DD-RSH-CAM gives an iron interstitial in In$_3$AlAs$_4$ (indium aluminum arsenide) (P$\bar{4}$3m, cubic) (chemically ordered alloy) (remark: this charge state isn't settled) a distance from the Fe atom to its nearest neighbour, As (charge +2) of 2.53 Å.